First-principles data

Within r2SCAN+D3(BJ), CH4N2S (Pmc21) (at 1 GPa) is found to have a V/N of 9.8 A^3/atom.

InAlS₃ (R3c, #161) (under biaxial strain of -1% in the (0001) plane) was studied in GW (G0W0@PBE), where its calculated direct band gap equals 2.789 eV.